Calculated properties

| compound | symmetry | case | functional | remark | result |
|---|---|---|---|---|---|
| TaF* dissociation to Ta* + F* on F-precovered (8.6 nm⁻²) Al-terminated Al3Ta(110) | - | 1.4 nm² cell | r2SCAN+rVV10//rev-vdW-DF2 | the same calculation in rev-vdW-DF2 missed its lab check on clean surfaces' barriers; the barrier may be too high, as the path starts above the reactants' lowest state; the saddle has no imaginary mode on a rigid slab; the surface itself rearranges; the layer rearranges into a higher form than its reference, and a lower one may exist | change in transition-state energy from the clean surface, with both energies relative to the gas 1.55 eV |
| decomposition step of surface-bound cyclic C(CH2CH3)(SiI3)CHCHCHCH to cyclic C(CH2CH3)(SiI2)CHCHCHCH plus adsorbed I on Co/Si-terminated CoSi2(110) | - | - | rev-vdW-DF2 | further bonds break past the saddle | stretched Si-I bond length in the TS geometry (bond breaking) 2.81 Å; magnitude of the imaginary frequency at the transition state in the rigid-slab approximation 57 cm^-1; net charge on the adsorbate at the saddle point (Bader partitioning) -0.12 e; change in forward activation energy on including zero-point energy -0.03 eV |
| bare (111) slab of bixbyite-phase In2O3 | - | Hf atom (bonded to 4 N, and to O of the surface) of intact adsorbed Hf(NEtMe)4, coverage 0.56 per nm² | PBEsol ΔSCF on r2SCAN+rVV10 geometries | its lab check passed, but had no case like this; its calibration, in a metal, may not carry over; less sure for a transition metal in a compound | Hf 4f7/2 binding energy (referenced to the vacuum level of the adsorbate-free surface, calibrated to one measured line) 20.60 eV |
| fluorinated wurtzite ZnO(0001), with 5.6 bridging F per nm² | - | surface Zn atom (bonded to 3 O and F; 1.2 Å below the adsorbate-free surface's top heavy atom; one of 4 alike) beside reacted acetic acid (split into C2H3O2 (on Zn) and H (on F)), coverage 0.92 per nm² | r2SCAN on r2SCAN+rVV10 geometries | the slab has an unscreened polarization field; other products may be lower | Q_Bader of Zn (ground state) 1.32 e; Bader charge on Zn in the core-hole state, including the charge of the hole 1.91 e; peak-to-peak variation of the initial-state zinc 2p3/2 shift among like atoms 0.44 eV |
| reaction C2* → 2 C* on Al/Cu-terminated θ-CuAl2(101) | - | - | rev-vdW-DF2 | not checked against measurements; the surface itself rearranges | reaction energy with each species adsorbed separately 0.20 eV |
| the reaction chd* → cyclo[CH2CHCHCHCHCH]* + H* on Ru(0001) precovered with 1.3 dmpd per nm² | - | 1.59 nm² cell, chd: 1,3-cyclohexadiene, dmpd: 2,4-dimethylpentadienyl | r2SCAN+rVV10//rev-vdW-DF2 | the same calculation in rev-vdW-DF2 missed its lab check on clean surfaces' barriers; the clean surface's cell may differ in width | change in transition-state energy from the clean surface, with both energies relative to the gas 0.58 eV |
| IrO2 | P4_2/mnm | V_O–Ar complex, Ar next to 3 Ir and 6 O | DFT-r2SCAN | not checked against measurements | interstitial Ar–vacancy binding energy without zero-point correction (positive = attractive) 4.35 eV; ZPE-corrected binding energy of interstitial argon to the vacancy (positive for attraction) 4.36 eV |
| Cr segregant at the N-terminated Cu(111)/WC-type TaN(0001) coincidence interface | - | one solute atom per 0.66 nm², matched at 4:3 surface cells, rotated by 30°, TaN strained by -0.6% and -0.6% | DFT-PBEsol | the same calculation in r2SCAN missed its lab check; an idealized interface, with no sites tried inside the TaN; the two sides sheared, so it depends on the coverage; the fracture surfaces are metastable | Rice-Wang embrittlement energy per solute atom, signed negative for embrittlers and positive for cohesion enhancers, solute ending up on the Cu fracture surface 1.58 eV |
| Co | Fm-3m | Ti_Co-C_i pair, 108-site supercell, 3.92 Å apart, sharing 1 host neighbour, C beside 6 Co | DFT-r2SCAN | - | relaxation volume difference ΔΩ_rel (pair minus sum of isolated defects) 0.2 Å³; maximum host-atom displacement 0.12 Å; net Bader charge of titanium 1.32 e; shortest titanium-cobalt distance 2.46 Å; offset Δr(Ti) from the lattice site 0.01 Å; net Bader charge of carbon -0.96 e |
| HfZrO4 | Pc | vacancy of O next to interstitial H, on the O site with 2 Hf + 2 Zr neighbours at a mean 2.19 Å, net spin 1 μB at charge 0 and 0 μB at charge -1, in a metastable form at charge 0 | DFT-r2SCAN | one charge is never the lowest (negative U); this method missed its lab check | acceptor level (0/−) above Ev 3.99 eV; acceptor level (0/−) below Ec 0.48 eV |
| Al3Os2 | I4/mmm | unsupported (110) film with a thickness of 1.32 nm, made, 6 atomic layers | PBEsol + non-self-consistent spin-orbit coupling on rescaled r2SCAN geometries | - | N(EF) 0.644 states/(eV atom) |
| CoSi | P2_13 | V_Si–Br complex, Br next to 7 Co and 6 Si, including the vacancy's formation, Br taken from HBr with release of H2, removed Si referred to the pure element | RPBE on rescaled r2SCAN geometries | not checked against measurements | solution energy E_sol excluding zero-point energy 5.84 eV; solution energy including r2SCAN zero-point energy 5.85 eV |
| interstitial H in amorphous In-Ga-Zn oxide (In:Ga:Zn = 5:1:6) | - | 162-atom sample no. 7 | HISS + transition-state theory with r2SCAN prefactors | a learned potential made the glass; the activation energy is too high, to judge by measurements | log10 D (cm²/s) at 200 °C, EF at the CBM, with trapping in charge state -1 -15.2 |
| amorphous phase of In-Ga-Zn-O with 3:2:1 cation stoichiometry | - | O atom (bonded to 2 In, 1 Ga and 1 Zn at 1.83 to 2.23 Å), defect-free, quenched sample 7 | HSE06 on r2SCAN geometries | such values missed their lab check; a learned potential made the glass; the sign means little, as η is near 1 | ¹⁷O quadrupolar coupling constant C_Q -2.26 MHz |
| post-reactive complex in the gas-phase reaction of YCl3 with HI to give YCl2I and HCl | - | singlet | ωB97M-V//ωB97X-D3(BJ) | not checked against measurements | enthalpy relative to the separated reactants at 298 K -51.1 kJ mol⁻¹ |
| Ni2Si | Pnma | Be diffusion by exchange with a vacancy, on Ni's site, paired with a vacancy of Ni, axes b < a < c | PBEsol on r2SCAN geometries | not checked against measurements; activation energies built on it missed their lab check | activation energy for migration in the [010] direction 1.32 eV; in-plane (001) migration barrier, upper bound 1.57 eV; Em (3D), upper bound 1.57 eV; highest transition-state energy among the impurity hops, referenced to the ground-state impurity–vacancy complex 1.21 eV |
| nitrogen substituting for oxygen near the interface of amorphous HfO2 on amorphous In3GaZn2O8 | - | 0.5 Å into the amorphous HfO2 from interface 1, at a site bonded to 2 Hf + 1 In + 1 Zn | DFT-HSE06 | one site in one model; a metastable level; includes a wider rearrangement of the stack; not converged with the cell's size; this method missed its lab check; includes rebonding | vertical charge transition level above the VBM of amorphous In3GaZn2O8 (charge +2 → +1) 2.72 eV; relaxation energy after the vertical transition from charge +2 to +1 1.39 eV; vertical charge transition level above the VBM of amorphous In3GaZn2O8 (charge +1 → +2) -0.10 eV; relaxation energy after the vertical transition from charge +1 to +2 1.43 eV; total mass-weighted displacement, +2/+1 11.8 amu^½ Å |
| two-dimensional WS2 monolayer | - | one impact of a neutral 5 eV Cl atom, incident along the normal, aimed at a point 0.1 Å from the highest W atom, on a line that passes 1.77 Å from S at the top and 1.80 Å from S at the top, slab at 0 K, depths below the host's highest atom, negative above it | r2SCAN molecular dynamics | one trajectory, not a mean | kinetic energy of the substrate at t = 1.3 fs 0.00 eV; kinetic energy of the substrate at t = 12.9 fs 0.00 eV; kinetic energy of the substrate at t = 24.7 fs 0.01 eV; kinetic energy of the substrate at t = 41.2 fs 0.27 eV; kinetic energy of the substrate at t = 44.2 fs 0.43 eV; kinetic energy of the substrate at t = 75.7 fs 1.01 eV |
| hexagonal La2O3 | P-3m1 | Bi on La's site, net spin 1 μB at charge -1 and 0 μB at charge -2 | HISS | one charge is never the lowest (negative U); the same atoms are lower as another defect; such values missed their lab check | E(q = -1, Req of q = -2) − E(q = -1, Req of q = -1) 1.20 eV; Huang-Rhys parameter for charge state -1, from the relaxed geometry of charge state -2 54; effective phonon energy ħΩ in charge state -1, along the -1/-2 configuration coordinate 18 meV; E(q = -2, Req of q = -1) − E(q = -2, Req of q = -2) 1.29 eV; Huang-Rhys parameter for charge state -2, from the relaxed geometry of charge state -1 49; effective phonon energy ħΩ in charge state -2, along the -1/-2 configuration coordinate 22 meV |
| NbB2 | P6/mmm | interstitial O, most stable site, O next to 2 B | DFT-r2SCAN | the real crystal is probably full of vacancies, unlike this ideal one | net Bader charge of oxygen -1.70 e; Bader atomic volume of oxygen 8.3 Å³ |
| reactant complex of the gas-phase protolysis Sc(N(CH3)2)3 + HI → Sc(N(CH3)2)2I + HN(CH3)2 | - | singlet | ωB97X-D3(BJ) | - | ΔS with respect to the free reactants at 298 K and 1 bar -130.4 J/(mol K); Hirshfeld group charge Q of the atoms originating from the first reactant -0.22 e |
| cubic BN | - | vacancy on the B sublattice paired with the H interstitial (V_B–H_i), charge 0, spin 1, about C3v symmetry, nucleus: N with 4 B at 1.56 to 1.58 Å, 2.45 Å from the atom with the most spin, mean of 3 alike | DD-PBE0 on HSE06 geometries | - | ¹⁴N Fermi contact hyperfine constant 2.65 MHz; ¹⁴N anisotropic hyperfine constant b (A∥ = a + 2b) 1.10 MHz; ¹⁴N NQCC 0.15 MHz; net unpaired spin inside the atomic Voronoi polyhedron 0.033 electrons |
| the reactant complex of the gas-phase abstraction Co(acac)2 + OH → Co(CH3C(O)CHC(CH2)O)(acac) + H2O | - | quintet; acac: acetylacetonate | r2SCAN-D4//ωB97X-D3(BJ) | not checked against measurements | enthalpy relative to the separated reactants at 298 K -82.8 kJ mol⁻¹ |
| AlSc | Pm-3m | Pd diffusion by exchange with a vacancy, on Sc's site, paired with a vacancy of Sc | RPBE on r2SCAN geometries | not checked against measurements; the whole cell distorts, so it may depend on the cell's size; an upper bound; activation energies built on it missed their lab check | migration barrier in all three dimensions 1.43 eV; highest transition-state energy among the impurity hops, referenced to the ground-state impurity–vacancy complex 1.34 eV |
| amorphous phase of In-Ga-Zn-O with 1:3:2 cation stoichiometry | - | O atom (bonded to 1 In, 1 Ga and 1 Zn; 3.72 Å from the defect) at interstitial H (charge -1; as H on metal; nearest metals Ga at 1.8 Å, In at 2.1 Å, Ga at 2.5 Å, Zn at 2.6 Å and Ga at 2.6 Å) | DFT-r2SCAN | not checked against measurements; a learned potential made the glass; usually not the lowest form at this charge; without the cell's charged background, about 0.2 eV higher per unit of positive charge; with the core hole its sign may differ | initial-state O 1s core-level binding energy shift relative to the O average in the defect-free film -0.51 eV; O 1s BE shift (initial state only, same atom, defective minus pristine) -0.20 eV |
| beta-Ga2O3 | C2/m | C replacing O paired with Mg replacing Ga (C_O–Mg_Ga), charge 0, spin 1/2, on the O site with 3 Ga at a mean 1.91 Å and the Ga site with 6 O at a mean 2.00 Å, about C1 symmetry, nucleus: O with 1 C at 1.42 Å and 2 Ga at 1.91 to 2.17 Å, 1.42 Å from the atom with the most spin | DFT-HSE06 | - | smallest-magnitude principal value of the ¹⁷O hyperfine tensor 5.17 MHz; principal component of A(¹⁷O) with the second-largest magnitude 7.01 MHz; largest-magnitude principal value of the ¹⁷O hyperfine tensor -62.3 MHz; core contribution to the ¹⁷O Fermi contact term 18.0 MHz |
| the reaction Ni(tmeda)Cl2* + Al(CH3)3* → Ni(tmeda)Cl* + Al(CH3)3Cl* on Al-terminated NiAl(100) | - | tmeda: tetramethylethylenediamine | rev-vdW-DF2 | this method puts whole depositions too far uphill; a bond is so stretched that an adsorbate may be little more than its pieces | reaction energy with each species adsorbed separately -0.10 eV |
| H⁺ release from aqueous [Y(C6H4O2)(H2O)7]⁺ with elimination of H2O to form dissolved [Y(C6H4O2)(OH)(H2O)5] | - | ligand, in any protonation state: catecholate | r2SCAN-D4/SMD//B3LYP-D4 with no outer waters and a literature proton hydration energy | the same calculation in ωB97M-V/SMD missed its lab check; the method's mean absolute error on like measurements is 4.0 log units | acidity constant pK_a at 25 °C 8.6 |
| Ti3AlC(001)/m-HfO2(001)/Ti3AlC(001) stack | - | O atom (bonded to 1 Ti at 1.99 Å and 2 Hf at 2.00 to 2.21 Å; 3.2 Å from the defect's centre; 1.9 Å into the monoclinic HfO2(001) from the electrode's outer plane) at C on O's site (1.5 Å outside the electrode's outer plane) in a stack | LAK ΔSCF on r2SCAN geometries | atoms' shifts narrowly missed their lab check; one small model of the interface; atoms move off their sites; the stack's own moments are left out | O 1s BE shift vs. the same atom without the defect -0.32 eV |
| an O vacancy near the interface of amorphous La2O3 on amorphous SiO2 | - | 0.3 Å into the amorphous SiO2 from interface 1, total charge +2, reaction: H in the O vacancy + H on a nearby anion → the vacancy + H2 | DFT-r2SCAN | one path at one site in one model; the end was held apart, and is no minimum; a doubtful saddle; no saddle lies above both ends; not checked against measurements | reverse barrier 0.00 eV |
| CF3CHO(ads) on Ir(100) | - | - | r2SCAN+rVV10//rev-vdW-DF2 | the same calculation in rev-vdW-DF2 missed its lab check on binding energies | ΔG_ads (harmonic approximation, 200 °C, 10 Pa) -0.47 eV; ΔG_ads (harmonic approximation, 300 °C, 10 Pa) -0.18 eV; ΔG_ads (harmonic approximation, 400 °C, 10 Pa) 0.11 eV |
| wurtzite AlN alloyed with Ga and La at 12.5% and 12.5% of the cation sites, respectively | - | stress-free, one quasi-random Al36Ga6La6N48 cell, uniform polarization reversal through the layered hexagonal structure | DFT (LDA) | the same calculation in r2SCAN+rVV10 missed its lab check; real films switch at far lower fields | Ec (intrinsic, max. path slope, forward) 28.9 MV/cm; intrinsic switching field from the maximum slope of the energy path, backward 29.0 MV/cm |